DD-RSH-CAM run on ordered Ga1.5Al1.5P2Bi (space group No. 25), on the lattice of Ga3Al3P4Sb2 finished: calculated bandgap = 0.79 eV